Calculated properties

| formula | space group | method | remark | ΔE_mix vs. Cmmm Ir2AuZn3 and Cmmm Ir2CuZn3 [meV per atom] |
|---|---|---|---|---|
| Ir4CuAuZn6 | C2/m | LDA | doubtful: it includes the strain energy of another functional's geometry | 4.391 |